Computed values

Task: estimate the rev-vdW-DF2//r2SCAN+rVV10 result for the reaction Ru(EtCp)2 → Ru(EtCp)* + EtCp* (dissociative adsorption) on Ir(111)-p(2×2)-O with 0.25 ML O in fcc hollow sites (1.02 nm² cell) (remark: r2SCAN+rVV10 missed its lab check on barriers; a higher saddle may lie on the way; a lower path may exist; the saddle covers only part of the step).
Answer: activation barrier relative to the adsorbed state 1.01 eV, ΔE_TS with reactants at infinite separation as reference -0.37 eV, reverse activation energy 0.67 eV and overall kinetic barrier (largest cumulative energy climb between any state and a later one) 1.01 eV

Q: What does PBEsol ΔSCF on r2SCAN geometries give for C on O's site next to Sc on Hf's site in HfZrO4 in Pc (polar orthorhombic phase, Hf and Zr in alternate (001) planes, charge +1, on the O site with 2 Hf at 2.04 to 2.13 Å and 1 Zr at 2.17 Å, atom: O with 1 C at 1.44 Å, 1 Sc at 2.14 Å and 2 Zr at 2.15 to 2.49 Å, 1.4 Å from the defect) (remark: such values missed their lab check; the ground state's spin is unsure)?
A: The ΔE_B(O 1s) relative to the same site in the perfect lattice is 1.72 eV and the O 1s core-level binding energy shift relative to the average over O sites in the perfect crystal is 1.50 eV.